With r2SCAN+rVV10, we obtain for MgIn2SiP4 in I-4 a compression modulus of 75 GPa.
Calculations on Ti2BN in Cmcm with isotropic Eliashberg theory in r2SCAN yield a T_c (isotropic Migdal–Eliashberg) of 0.3 K.
Calculations on LiIn3GaP3TeS in P2 with r2SCAN+rVV10 yield a largest eigenvalue of κ_lat (r2SCAN, phonon BTE, T = 300 K) of 10.81 W/(m K).
Calculations on KCdP3 in P212121 with HSE yield a computed band gap E_g of 1.81 eV.
With HSE, we obtain for MgMn(CN2)2 in R-3m a computed band gap E_g of 4.00 eV.
With r²SCAN, we obtain for LaMn2Ge2 in I4/mmm an average volume per atom of 19.7 Å3/atom.
With Boltzmann transport with scattering in proportion to the density of states (r2SCAN's bands fitted to HSE06's, with spin-orbit coupling), we obtain for Cu2ZnTiS4 in I-4 (temperature: 300, bands: hse06, doping: 19) a Seebeck coefficient at 300 K and an electron concentration of 10¹⁹ cm⁻³ (scattering rate proportional to the DOS) of -225 μV K⁻¹ and a Seebeck coefficient at 300 K and a hole concentration of 10¹⁹ cm⁻³ (scattering rate proportional to the DOS) of 375 μV K⁻¹.
With r²SCAN, we obtain for SrC3F in P-3m1 an average volume per atom of 13.0 Å3/atom.
With r²SCAN, we obtain for CoAl(BO3)2 in P21/c a mass density of 4.30 g/cm³, an E_compound − E_competing phases of 29 meV per atom and a cohesive energy of the solid of 6.19 eV atom⁻¹.
Calculations on K2ZnAlAs2Cl in I-4m2 with r2SCANh yield a total magnetic moment per atom of 0.00 Bohr magnetons per atom.
Calculations on Hf3O2S4 in Pnnm with r2SCAN+rVV10 yield a total magnetic moment per atom of 0.00 Bohr magnetons per atom.
With r²SCAN, we obtain for chalcopyrite BeGeP2 a largest eigenvalue of κ_lat (r2SCAN, phonon BTE, T = 300 K) of 69.90 W/(m K).